When Ca4Cu4SbAs3 (I4mm) (under an applied pressure of 5 GPa) is calculated with PET-OMat-S (machine-learned potential), the lowest q = 0 optical phonon frequency ν_opt (minus sign if imaginary) is 64.55 cm^-1. When LaAgCdP2 (P3m1) is calculated with PET-OMAD-S (machine-learned potential), the C44 is 23.16 GPa, the ν_VRH is 0.319, the polycrystalline longitudinal elastic wave velocity v_l is 4.229 km s⁻¹, the v_t (polycrystal) is 2.178 km s⁻¹ and the Debye temperature Θ_D from the average sound velocity is 261.1 K. We ran MACE-MPA-0+D3(BJ) (machine-learned potential) on In2AlBAs4 (Amm2) ((001)-plane biaxial strain: +1.5%) and found that its lowest q = 0 optical phonon frequency ν_opt (minus sign if imaginary) is 51.28 cm^-1. We ran DFT-HSE06 on Hg2Zn3SSe4 (R3m) (in the Cd2Zn3SSe4 lattice) and found that its computed E_g^dir is 0.974 eV. When SrCO3 (R3m) is calculated with BEEF-vdW, the Debye temperature Θ_D from the average sound velocity is 383.1 K. We ran DFT-PBEsol on Al3BP3Sb (P3m1) (under an applied pressure of 2 GPa) and found that its computed bandgap is 0.0 eV. When Ge2BiSbSe5 (Cm) is calculated with DFT-PBEsol (remark: without LO-TO splitting), the highest Γ-point phonon frequency is 187 cm^-1. We ran PET-MAD-S 1.6 (machine-learned potential) on Al5AsSb4 (Imm2) and found that its lowest q = 0 optical phonon frequency ν_opt (minus sign if imaginary) is 53.87 cm^-1, its direction-averaged lattice contribution to the thermal conductivity at 300 K is 29.05 W m⁻¹ K⁻¹ and its average lattice thermal conductivity of the isotopically pure crystal at 300 K is 29.63 W m⁻¹ K⁻¹. We ran DFT-HSE06 on MoRuHg (I4mm) (on the lattice of MoRuAu) and found that its computed bandgap is 0.0 eV. When Zn3SeTe2 (Imm2) is calculated with Stillinger-Weber (force field), the lowest q = 0 optical phonon frequency ν_opt (minus sign if imaginary) is 76.48 cm^-1. We ran DFT-HSE06 on PNO (Cc) (+2% biaxial strain in the (001) plane) and found that its longest N–neighbour distance in the first coordination sphere is 1.551 Å and its ε_⊥ (normal to the (001) plane) is -1.073 %. We ran r2SCAN+SOC on Li2ZnThTe4 (P2/m) and found that its computed bandgap is 0.8 eV.